Computed values

BeS (beryllium sulfide) [P4₂/mnm], +1% axial strain in the [001] direction; DD-r²SCANH; calculated band gap: 4.9 eV; vs experiment: unstrained BeS (F-43m): band gap = 5.5 eV